[PBE+U] Sr4Fe6SbO12 in Fmm2: magnetic moment per atom = 0.0 μB per atom
[rev-vdW-DF2] SnGe3O4 in Pm: volumetric mass density = 4.971 g/cc, mean nearest-neighbour distance = 1.960 Å, a = 4.629 Å, b lattice parameter = 3.147 Å, lattice constant c = 9.186 Å, conventional unit cell angle β = 90.67 deg
[DFT (LDA)] AlBN2 in Pmm2, at 1.5 GPa: m_e* = 0.47 mₑ
[PBE+U] RbCuMnF6 in P-1: a = 7.002 Å, b lattice parameter = 7.394 Å, lattice constant c = 7.481 Å